First-principles data

Compound & Symmetry & Method & Result \\
\hline
Sc-Pt-Ga compound ScPt2Ga & P63/mmc & r2SCAN & ħω_p (intraband, unscreened) 4.79 eV; minimum unscreened plasma energy over polarizations 3.80 eV; energy of the lowest-lying plasmon 13.22 eV; solar absorptance of an opaque sample 43 %; luminous transmittance of a 10 nm thick film 31 %; spectral width of the indefinite-permittivity range 0.00 eV \\
MgNi3Al9 & C2/m & r2SCAN & ħω_p (intraband, unscreened) 4.29 eV; minimum unscreened plasma energy over polarizations 4.17 eV; energy of the lowest-lying plasmon 16.89 eV; −ε1/ε2 at 633 nm 0.31; solar absorptance of an opaque sample 31 %; luminous transmittance of a 10 nm thick film 14 % \\
V-Ni-Rh-Ir compound VNiRhIr & Pmmm & r2SCAN & ħω_p (intraband, unscreened) 4.49 eV; minimum unscreened plasma energy over polarizations 4.17 eV; −ε1/ε2 at 633 nm 0.15; solar absorptance of an opaque sample 30 %; luminous transmittance of a 10 nm thick film 7 %; spectral width of the indefinite-permittivity range 0.00 eV \\
Ca-Mg-Au-Al compound CaMgAu2Al2 & P-3m1 & r2SCAN & ħω_p (intraband, unscreened) 5.95 eV; minimum unscreened plasma energy over polarizations 3.42 eV; energy of the lowest-lying plasmon 8.34 eV; −ε1/ε2 at 633 nm 0.66; solar absorptance of an opaque sample 34 %; luminous transmittance of a 10 nm thick film 35 % \\
LaIrGeO & P4/nmm & r2SCAN & ħω_p (intraband, unscreened) 2.59 eV; minimum unscreened plasma energy over polarizations 0.72 eV; energy of the lowest-lying plasmon 0.73 eV; width of the transparency window above the plasmon 0.08 eV; solar absorptance of an opaque sample 60 %; luminous transmittance of a 10 nm thick film 27 % \\
BaNiSb2 (barium nickel antimonide) & Cmcm & r2SCAN+rVV10 & ħω_p (intraband, unscreened) 3.09 eV; minimum unscreened plasma energy over polarizations 2.10 eV; energy of the lowest-lying plasmon 12.77 eV; −ε1/ε2 at 633 nm 0.17; solar absorptance of an opaque sample 47 %; luminous transmittance of a 10 nm thick film 36 % \\
Ca3Ru & Pnma & r2SCAN & ħω_p (intraband, unscreened) 2.11 eV; minimum unscreened plasma energy over polarizations 1.69 eV; energy of the lowest-lying plasmon 8.26 eV; −ε1/ε2 at 633 nm 0.19; solar absorptance of an opaque sample 43 %; luminous transmittance of a 10 nm thick film 31 % \\
Sr2Rh4GaSn3 & P-4m2 & r2SCAN & ħω_p (intraband, unscreened) 3.95 eV; minimum unscreened plasma energy over polarizations 3.08 eV; energy of the lowest-lying plasmon 12.36 eV; −ε1/ε2 at 633 nm 0.43; solar absorptance of an opaque sample 37 %; luminous transmittance of a 10 nm thick film 33 % \\
Sr-Pd-Al-Sn compound SrPd4AlSn2 & R-3m & r2SCAN & ħω_p (intraband, unscreened) 5.59 eV; minimum unscreened plasma energy over polarizations 3.71 eV; energy of the lowest-lying plasmon 11.95 eV; −ε1/ε2 at 633 nm 0.68; solar absorptance of an opaque sample 35 %; luminous transmittance of a 10 nm thick film 41 % \\
Pd4Ag3Zn2 & C2/m & r2SCAN & ħω_p (intraband, unscreened) 6.40 eV; minimum unscreened plasma energy over polarizations 5.60 eV; −ε1/ε2 at 633 nm 0.45; solar absorptance of an opaque sample 33 %; luminous transmittance of a 10 nm thick film 32 %; spectral width of the indefinite-permittivity range 0.00 eV \\
La-Rh-Pt compound La3Rh2Pt7 & R-3m & r2SCAN & ħω_p (intraband, unscreened) 2.82 eV; minimum unscreened plasma energy over polarizations 2.16 eV; −ε1/ε2 at 633 nm 0.21; solar absorptance of an opaque sample 38 %; luminous transmittance of a 10 nm thick film 19 %; spectral width of the indefinite-permittivity range 0.00 eV \\
Ti-Co-Sn compound Ti3Co4Sn & P4/mmm & r2SCAN & ħω_p (intraband, unscreened) 2.79 eV; minimum unscreened plasma energy over polarizations 2.61 eV; energy of the lowest-lying plasmon 15.46 eV; solar absorptance of an opaque sample 49 %; luminous transmittance of a 10 nm thick film 14 %; spectral width of the indefinite-permittivity range 0.00 eV \\